DFT results

With PBEsol, we obtain for Ti<sub>2</sub>NbVCr<sub>2</sub>N<sub>6</sub> [P-3m1] (2:2 superlattice) an average volume per atom of 9.1 A^3/atom. With r2SCAN+D3(BJ), we obtain for WGe<sub>2</sub> [I4/mmm] an enthalpy of formation of 0.07 eV/atom.